| formula | symmetry | case | method | remark | energy of substitution [eV] |
|---|---|---|---|---|---|
| BaSn3S4 | Pm | Al substituting for Sn (site 3 of 3), 1 in 12 | DFT (PBEsol) | - | 0.15 |
| ordered AgSn₀.₅Ge₀.₅Br₃ | R3 | iodine substitutional on bromine (site 1 of 2), 1 in 18 | LAK | doubtful: it includes the strain energy of another functional's geometry | 0.44 |
| ε-indium monoselenide | - | boron substitutional on selenium (site 2 of 2), 1 in 16 | r2SCAN+D3(BJ) | - | 4.83 |
| Sr₂CoAuN (strontium cobalt gold nitride) | P4/mmm | gallium substitutional on gold, 1 in 6 | r2SCAN meta-GGA | - | 1.16 |
| tristrontium silicate | P4/ncc | hydrogen substitutional on oxygen (5-fold site), 1 in 20 | SevenNet-0 (machine-learned potential) | - | 4.17 |
| C15 Cr₂Nb | - | zirconium substitutional on chromium, 1 in 16 | HSE06 hybrid DFT | - | 0.32 |
| AlIn₂N₂P | Pm | selenium substitutional on phosphorus (next to 4 In), 1 in 4 | HSE06 hybrid DFT | - | 0.08 |
| Mg-La-Sc-Pd compound MgLaSc₂Pd₄ | R3̄m | tantalum substitutional on scandium, 1 in 8 | DFT (PBEsol) | - | 1.83 |